Calculated properties

crystal & case & theory & remark & soft-mode frequency (E ∥ a) [cm-1] & polar soft-mode frequency ωSM along b [cm-1] & soft-mode frequency along the c axis [cm-1] & soft-mode fraction of the ionic dielectric constant along a & b-axis soft-mode contribution normalized to the b-axis ionic dielectric constant & fractional soft-mode contribution to ε_ion along c \\
\hline
TiO₂ in the rutile structure with Al on 2 of the Ti sites and 1 O site left vacant in 16 formula units & (110) epilayer, +2% biaxial strain, most stable atomic arrangement identified, sp. gr. Cm, ideal rutile crystal axes chosen so that a ≤ b & DFT-LDA & the same calculation in r2SCAN+rVV10 missed its lab check; the rutile cell can't hold a distortion that may lower it; for one orientation of the dopants; the cell is polar, so this may be a frozen ferroelectric's response; r2SCAN+rVV10 missed a lab check of how strain shifts anatase's soft mode; undoped rutile TiO2 comes out much too soft & 39 & 39 & 79 & 0.77 & 0.77 & 0.38 \\
TiO₂ in the rutile structure with Al on 2 of the Ti sites and 1 O site left vacant in 8 formula units & most stable configuration found, (110)-oriented film coherently strained on RuO₂, Cm symmetry, ideal rutile axes with a ≤ b & r2SCAN+rVV10 & this method missed its lab check; the cell is polar, so this may be a frozen ferroelectric's response; r2SCAN+rVV10 missed a lab check of how strain shifts anatase's soft mode; undoped rutile TiO2 comes out much too soft & 257 & 257 & 135 & 0.19 & 0.19 & 0.22 \\
CaTiO₃ perovskite & pseudomorphic (110) layer, equibiaxial strain 0%, crystal symmetry P-1, pseudocubic axis convention a ≤ b & DFT (PBEsol) & the same calculation in r2SCAN+rVV10 missed its lab check; r2SCAN+rVV10 missed a lab check of how strain shifts anatase's soft mode & 56 & 29 & 29 & 0.67 & 0.91 & 0.66 \\
TiO₂ in its rutile form & (001) thin film at an equibiaxial strain of -0.5%, P42/mnm phase, axes of the rutile prototype with a ≤ b & DFT-LDA & the same calculation in r2SCAN+rVV10 missed its lab check; r2SCAN+rVV10 missed a lab check of how strain shifts anatase's soft mode; undoped rutile TiO2 comes out much too soft & 138 & 138 & 133 & 0.97 & 0.97 & 1 \\
TiO₂ in the rutile structure with Zr occupying 1 of the Ti sites in 8 formula units & (110) film at -2% biaxial strain, space group Imm2, the ideal rutile cell's axes a ≤ b & DFT (PBEsol) & the same calculation in r2SCAN+rVV10 missed its lab check; for one orientation of the dopants; r2SCAN+rVV10 missed a lab check of how strain shifts anatase's soft mode; undoped rutile TiO2 comes out much too soft & 74 & 74 & 189 & 0.11 & 0.11 & 0.92 \\
rock-salt MgO with 2 Be for Mg in 16 formula units & one quasi-random cell, (111) film clamped to the lattice of VN, space group P1, pseudocubic axes a ≤ b ≤ c & r2SCAN+rVV10 & this method missed its lab check; r2SCAN+rVV10 missed a lab check of how strain shifts anatase's soft mode & 410 & 486 & 410 & 0.12 & 0.13 & 0.12 \\
perovskite SrTiO₃:Al,F (1 Al_Ti + 1 F_O per 4 f.u.) & zero-stress geometry in P4, lowest-energy atomic arrangement found, axes chosen so that apc ≤ bpc ≤ cpc & DFT-LDA & the same calculation in r2SCAN+rVV10 missed its lab check; omits the quantum motion that keeps real SrTiO3 non-polar & 106 & 106 & 112 & 0.37 & 0.37 & 0.43 \\
CaHfO₃ perovskite & (110) film, -2% biaxial epitaxial strain, Pnma, apc ≤ bpc & r2SCAN+rVV10 & this method missed its lab check; r2SCAN+rVV10 missed a lab check of how strain shifts anatase's soft mode & 207 & 207 & 92 & 0.20 & 0.20 & 0.10 \\
TiO₂ in its rutile form & (101) film strained 25% of the way to the lattice of SnO2, space group P21/c, the ideal rutile cell's axes & DFT-LDA & the same calculation in r2SCAN+rVV10 missed its lab check; its symmetry isn't settled; r2SCAN+rVV10 missed a lab check of how strain shifts anatase's soft mode; undoped rutile TiO2 comes out much too soft & 67 & 77 & 67 & 0.64 & 0.37 & 0.84 \\
TiO₂ in the rutile structure with Ge occupying 1 of the Ti sites in 8 formula units & epitaxial (001) film, misfit strain +2%, P1 symmetry, a ≤ b in the ideal rutile setting & DFT (PBEsol) & the same calculation in r2SCAN+rVV10 missed its lab check; functionals disagree on whether it's polar; the cell is polar, so this may be a frozen ferroelectric's response; r2SCAN+rVV10 missed a lab check of how strain shifts anatase's soft mode; undoped rutile TiO2 comes out much too soft & 26 & 26 & 90 & 0.70 & 0.74 & 0.57 \\
anatase polymorph of TiO₂ doped substitutionally with 1 Bi (for Ti) and interstitially with 1 H per 8 formula units & most stable arrangement identified, P1 cell fully relaxed at 0 GPa, ideal anatase axis convention with a ≤ b & DFT (PBEsol) & the same calculation in r2SCAN+rVV10 missed its lab check; the cell is polar, so this may be a frozen ferroelectric's response & 236 & 77 & 250 & 0.11 & 0.49 & 0.11 \\
(Al, Cl) co-doped anatase TiO₂ (1 Al_Ti + 1 Cl_O in 8 f.u.) & most stable arrangement identified, P1 cell fully relaxed at 0 GPa, ideal anatase axis convention with a ≤ b & DFT (PBEsol) & the same calculation in r2SCAN+rVV10 missed its lab check; the cell is polar, so this may be a frozen ferroelectric's response & 283 & 72 & 158 & 0.31 & 0.20 & 0.11 \\
perovskite CaTiO3 with 2 Ga for Ti and 1 O vacancy in 8 formula units & lowest arrangement found, stress-free, space group Pm, pseudocubic axes a ≤ b ≤ c & DFT-LDA & the same calculation in r2SCAN+rVV10 missed its lab check; the cell is polar, so this may be a frozen ferroelectric's response & 120 & 139 & 102 & 0.15 & 0.15 & 0.29 \\
rutile TiO2 with 2 W for Ti and 1 Ti vacancy in 8 formula units & lowest arrangement found, stress-free, space group C2/m, the ideal rutile cell's axes a ≤ b & DFT (PBEsol) & the same calculation in r2SCAN+rVV10 missed its lab check; undoped rutile TiO2 comes out much too soft & 91 & 91 & 203 & 0.33 & 0.33 & 0.14 \\
rutile-based superlattice of TiO₂ and SnO₂ layered parallel to the (001) plane & 1 and 3 cation planes in turn, stress-free, space group Cmmm, the ideal rutile cell's axes a ≤ b & DFT-LDA & the same calculation in r2SCAN+rVV10 missed its lab check; undoped rutile TiO2 comes out much too soft & 217 & 217 & 143 & 0.28 & 0.28 & 0.12 \\
anatase polymorph of TiO₂ with 1 O-site vacancy and substitution of 2 Ti by Dy per 8 formula units & most stable arrangement identified, P1 cell fully relaxed at 0 GPa, ideal anatase axis convention with a ≤ b & r2SCAN+rVV10 & this method missed its lab check; the anatase cell is probably only metastable; the anatase cell is partly reconstructed & 430 & 122 & 240 & 0.11 & 0.21 & 0.11 \\